DFT results

bare W(110), band of the skeletal bend at C bonded to three C and Ru (mixed with the rock of CH3 bonded to C; the highest in wavenumber of 3 such; one mode per cell) at the reacting site after the step Ru(dmbd)(CO)3 → Ru(dmbd)(CO)2* + CO* (dmbd = 2,3-dimethylbutadiene), 1.1 nm² cell by r²SCAN+rVV10 (remark: not checked against measurements; the product may have lower forms) => infrared intensity per cell for polarization perpendicular to the surface 0.1 km/mol
(2×1)-reconstructed silicon (100) surface with one fluorine atom bonded to each dimer atom, recoil ejection of Si from the surface, out-of-plane outward kick to Si, recoil energy 13.61 eV, surface bonds 4 Si-Si, 2.71 Å below the highest atom, 1.18 nm² cell, T 0 K, one MD run by r²SCAN molecular dynamics => upward displacement of the Si atom at 55.36 fs 3.56 angstrom, upward displacement of the Si atom at 67.39 fs 4.08 angstrom, upward displacement of the Si atom at 78.66 fs 4.51 angstrom, upward displacement of the Si atom at 93.81 fs 5.03 angstrom, upward displacement of the Si atom at 110.54 fs 5.56 angstrom
interstitial H in amorphous In-Ga-Zn oxide (In:Ga:Zn = 1:2:1), 171-atom sample no. 2 by HSE06 (relaxed in HSE06) + transition-state theory with r²SCAN prefactors (remark: a learned potential made the glass; the activation energy is too high, to judge by measurements) => common logarithm of the defect's diffusion coefficient in cm² s⁻¹, charge state +1, 100 °C -19.1, common logarithm of the defect's diffusion coefficient in cm² s⁻¹, charge state +1, 200 °C -15.5, common logarithm of the defect's diffusion coefficient in cm² s⁻¹, charge state +1, 300 °C -13.2, common logarithm of the defect's diffusion coefficient in cm² s⁻¹, charge state +1, 400 °C -11.6
methylated silica glass (SiCOH) with three Si atoms per methyl group (simulation cell Si₃₀C₁₀O₅₅H₃₀), reaction Si-O + CH3OH → Si-OCH3 + H-O of one molecule with one Si-O bond, at the bond giving the lowest saddle point located by r²SCAN on r²SCAN+rVV10 geometries (remark: barely checked against measurements; the glass is a bond-switching model; probably about 0.2 eV too low, to judge by coupled cluster on molecules) => ΔE‡ relative to the molecule's lowest minimum beside the bond 0.90 eV
amorphous In2O3, O atom (bonded to 4 In; 3.04 Å from the defect) (the higher in coupling of 2 such) at an O vacancy holding one H (charge +1; as H on metal; the missing O was bonded to 4 In; nearest metals In at 2.0 Å, In at 2.4 Å, In at 2.5 Å, In at 2.6 Å and In at 3.4 Å) by HSE06 on r²SCAN geometries (remark: such values missed their lab check; a learned potential made the glass) => ¹⁷O C_Q 2.26 MHz
oxygen interstitial close to the amorphous ZrO₂/amorphous Al₂O₃ interface, 5.3 Å into amorphous ZrO₂ from interface 1, bonded to 1 O + 2 Zr at charge +2 and to 3 Zr at charge -2 by HSE06 (remark: one site in one model; a metastable level; the glass itself may hold the carrier; not converged with the cell's size; its depth differs with its charge; this method missed its lab check) => ε(-1/-2) − E_VBM, a-ZrO₂ 0.92 eV, energy from the -1/-2 transition level up to the amorphous ZrO₂ CBM 4.15 eV, ε(-1/-2) − E_VBM, a-Al₂O₃ 0.94 eV, energy from the -1/-2 transition level up to the amorphous Al₂O₃ CBM 4.50 eV
reaction in water with HF and SiF₃(Si(GeH₃)₂(SiH₃)) as reactants and SiF₄ and SiH(GeH₃)₂(SiH₃) as products, 1 mol dm⁻³ in pure water, undissociated forms, no explicit solvent by ωB97M-V/SMD//B3LYP-D4 (remark: checked against only a few measurements; the continuum hydrates HF too weakly) => ΔrG(25 °C) -115.7 kJ/mol, ΔrE (electronic) -102.6 kJ/mol
SiN:H (Si-rich, amorphous, H content 13 at.%, model Si₅₂N₅₆H₁₆), one Ar atom, solute at rest in its lowest-energy site in one amorphous cell, centred 2.57 Å from the nearest atom of the solute-free host, minimum solute–host separation r(Ar–H) = 2.66 Å by r²SCAN+rVV10 (remark: the glass is a bond-switching model) => ω_harm of the guest (highest mode, fixed host) 120 cm⁻¹, 2nd highest harmonic eigenfrequency of the guest with the glass immobilised 80 cm⁻¹, 3rd highest harmonic frequency of the guest (host atoms fixed) 70 cm⁻¹
a free-standing (001) film of 5 cation layers cut from θ (C2/m) Al2O3, indexed on a 11.8 × 2.9 × 5.6 Å cell, bare by one-shot HSE06 on r²SCAN+rVV10 orbitals and geometries (remark: this method missed its lab check; the k-mesh can miss a band edge) => ionization energy from the bulk VBM at the surface with the higher vacuum level 10.97 eV
hydroxylated monoclinic-phase HfO₂(-111) at 2.3 terminal plus 2.3 bridging OH per nm², reaction O-H* + NbCl5 → O-NbCl4* + HCl (first ligand exchange), simulation box cross-sectional area: 1.31 nm2 by r²SCAN+rVV10 (remark: a surface atom is also pulled from its site; other bonds change too) => calculated band gap of the thin slab after the reaction step (surface states included, any gas-phase product removed) 3.02 eV
gaseous Sn(dmae)2⁺, doublet, cation of: bis(2-dimethylaminoethoxo)tin by ωB97X-D3(BJ) => zero point energy (ZPE) 8.001 eV
clean Pt(111), ordered monolayer of the carboxylic acid C12H24O3 (R-COOH → RCOO* + ½ H2, R = 11-hydroxyundecyl), molecules packed at 5 per nm², 1 to a cell by rev-vdW-DF2 (remark: this kind of calculation missed its lab check; such changes were mostly too negative) => ΔΦ -2.93 eV